the gas-phase dissociative electron attachment e⁻ + WF3(OH) → WF3 + OH⁻ by r²SCAN-D4//ωB97X-D3(BJ) (remark: not checked against measurements; a ground state's spin is unsure) => thermochemical threshold at 0 K 2.99 eV
gas-phase dissociative electron attachment e⁻ + SiMe2(NH2) → SiMe2 + NH2⁻ by ωB97M-V//ωB97X-D3(BJ) (remark: not checked against measurements) => thermochemical threshold at 0 K 2.66 eV
gas-phase dissociative electron attachment e⁻ + GeCl2(SMe2) → GeCl(SMe2)⁻ (as loosely held pieces) + Cl by B2GP-PLYP-D3(BJ)//ωB97X-D3(BJ) (remark: not checked against measurements) => thermochemical threshold at 0 K 3.34 eV
the gas-phase dissociative ionization e⁻ + IrO2Br → IrO2⁺ + Br + 2 e⁻ by CCSD(T)//ωB97X-D3(BJ) (remark: not checked against measurements; some of this molecule's thresholds have a large triples correction) => thermochemical threshold at 0 K 13.33 eV
gas-phase dissociative ionization e⁻ + V(NMe2)2 → V(NMe2) + NMe2⁺ + 2 e⁻ by r²SCAN-D4//ωB97X-D3(BJ) (remark: not checked against measurements; a ground state's spin is unsure; the ion is taken intact, though it has a lower isomer) => thermochemical threshold at 0 K 11.73 eV
dissociative attachment process e + GeOI2 → I⁻ + GeOI in the gas phase by PBE0-D3(BJ)//ωB97X-D3(BJ) (remark: not checked against measurements) => thermochemical threshold at 0 K -0.88 eV
gas-phase dissociative ionization e⁻ + ZnEtF → ZnF⁺ + C2H5 + 2 e⁻ by r²SCAN-D4//ωB97X-D3(BJ) (remark: not checked against measurements) => thermochemical threshold at 0 K 12.45 eV
gas-phase reaction e + TiH2Cl2 → TiH2Cl + Cl⁺ + 2e by B2GP-PLYP-D3(BJ)//ωB97X-D3(BJ) (remark: not checked against measurements) => thermochemical threshold at 0 K 17.31 eV
gas-phase dissociative ionization e⁻ + GaMe2I → GaMeI⁺ + CH3 + 2 e⁻ by B2GP-PLYP-D3(BJ)//ωB97X-D3(BJ) (remark: not checked against measurements) => thermochemical threshold at 0 K 9.72 eV
gas-phase dissociative ionization e⁻ + BCl(NMe2) → B(NMe2)⁺ + Cl + 2 e⁻ by r²SCAN-D4//ωB97X-D3(BJ) (remark: not checked against measurements) => thermochemical threshold at 0 K 12.16 eV
gas-phase DEA reaction e⁻ + AsO → As + O⁻ by ωB97M-V//ωB97X-D3(BJ) (remark: not checked against measurements) => thermochemical threshold at 0 K 3.39 eV
gas-phase ion-pair formation e⁻ + TeMe(SMe) → TeMe⁺ + SMe⁻ + e⁻ by r²SCAN-D4//ωB97X-D3(BJ) (remark: not checked against measurements) => thermochemical threshold at 0 K 8.70 eV
gas-phase dissociative ionization e⁻ + Ru(allyl)Br → RuBr⁺ + allyl + 2 e⁻ by r²SCAN-D4//ωB97X-D3(BJ) (remark: not checked against measurements) => thermochemical threshold at 0 K 11.14 eV
gas-phase dissociative ionization e⁻ + Si(tBu)Cl2 → Si(tBu)Cl⁺ + Cl + 2 e⁻ by r²SCAN-D4//ωB97X-D3(BJ) (remark: not checked against measurements) => thermochemical threshold at 0 K 11.47 eV
process e⁻ + VCl3(SH) → VCl3 + SH⁻ (dissociative attachment, gas phase) by PBE0-D3(BJ)//ωB97X-D3(BJ) (remark: not checked against measurements) => thermochemical threshold at 0 K 0.05 eV
gas-phase dissociative electron attachment e⁻ + RuMe(CO)2 → Ru(CO)2 + CH3⁻ by B2GP-PLYP-D3(BJ)//ωB97X-D3(BJ) (remark: not checked against measurements) => thermochemical threshold at 0 K 2.02 eV
the gas-phase dissociative ionization e⁻ + SnH3(SiH3) → SnH3⁺ + SiH3 + 2 e⁻ by PBE0-D3(BJ)//ωB97X-D3(BJ) (remark: not checked against measurements) => thermochemical threshold at 0 K 10.41 eV
gas-phase ion-pair formation e⁻ + HfCpBr2 → HfCpBr⁺ + Br⁻ + e⁻ by PBE0-D3(BJ)//ωB97X-D3(BJ) (remark: not checked against measurements) => thermochemical threshold at 0 K 7.73 eV
gas-phase dissociative ionization e⁻ + In(allyl)Me → In(allyl) + CH3⁺ + 2 e⁻ by CCSD(T)//ωB97X-D3(BJ) (remark: not checked against measurements; a structure keeps a stray imaginary mode) => thermochemical threshold at 0 K 10.60 eV
the gas-phase dissociative ionization e⁻ + TaCl2I → TaCl2 + I⁺ + 2 e⁻ by r²SCAN-D4//ωB97X-D3(BJ) (remark: not checked against measurements; includes a large, rough spin-orbit shift; a ground state's spin is unsure) => thermochemical threshold at 0 K 13.76 eV
the gas-phase dissociative electron attachment e⁻ + RhH(OAc)2 → RhH(OAc)⁻ + OAc by B2GP-PLYP-D3(BJ)//ωB97X-D3(BJ) (remark: not checked against measurements) => thermochemical threshold at 0 K 2.35 eV
the gas-phase ion-pair formation e⁻ + CClBrI → CBrI⁺ + Cl⁻ + e⁻ by B2GP-PLYP-D3(BJ)//ωB97X-D3(BJ) (remark: not checked against measurements) => thermochemical threshold at 0 K 7.85 eV
gas-phase ion-pair formation e⁻ + MoPhF5 → MoPhF4⁺ (rearranged) + F⁻ + e⁻ by r²SCAN-D4//ωB97X-D3(BJ) (remark: not checked against measurements; a ground state's spin is unsure) => thermochemical threshold at 0 K 8.99 eV
the gas-phase dissociative electron attachment e⁻ + CuFCl → CuCl + F⁻ by CCSD(T)//ωB97X-D3(BJ) (remark: not checked against measurements) => thermochemical threshold at 0 K 0.00 eV
gas-phase dissociative electron attachment e⁻ + PEt3 → PEt2 + C2H5⁻ by PBE0-D3(BJ)//ωB97X-D3(BJ) (remark: not checked against measurements) => thermochemical threshold at 0 K 3.27 eV
the gas-phase ion-pair formation e⁻ + Ru(EtCp)Me → Ru(EtCp)⁺ + CH3⁻ + e⁻ by PBE0-D3(BJ)//ωB97X-D3(BJ) (remark: not checked against measurements) => thermochemical threshold at 0 K 8.51 eV
the gas-phase dissociative electron attachment e⁻ + MoF4(NH2) → MoF4⁻ + NH2 by r²SCAN-D4//ωB97X-D3(BJ) (remark: not checked against measurements) => thermochemical threshold at 0 K 0.92 eV
gas-phase ion-pair formation e⁻ + Et2O → CH3CH2OCH2CH2⁺ (rearranged) + H⁻ + e⁻, parent molecule: diethyl ether by ωB97M-V//ωB97X-D3(BJ) (remark: not checked against measurements) => thermochemical threshold at 0 K 9.29 eV
gas-phase dissociative electron attachment e⁻ + InMe(OSiH3) → InMe⁻ + SiH3O by r²SCAN-D4//ωB97X-D3(BJ) (remark: not checked against measurements) => thermochemical threshold at 0 K 2.51 eV
gas-phase ion-pair formation e⁻ + IrCp(CO)(SMe2) → IrCp(CO)⁻ + Me2S⁺ + e⁻ by B2GP-PLYP-D3(BJ)//ωB97X-D3(BJ) (remark: not checked against measurements) => thermochemical threshold at 0 K 9.20 eV
the gas-phase ion-pair formation e⁻ + SnFBr3 → SnFBr2⁺ + Br⁻ + e⁻ by r²SCAN-D4//ωB97X-D3(BJ) (remark: not checked against measurements) => thermochemical threshold at 0 K 8.39 eV
gas-phase dissociative electron attachment e⁻ + EtPO3H2 → CH3CH2PO2OH + H⁻, parent molecule: ethylphosphonic acid by B2GP-PLYP-D3(BJ)//ωB97X-D3(BJ) (remark: not checked against measurements) => thermochemical threshold at 0 K 4.27 eV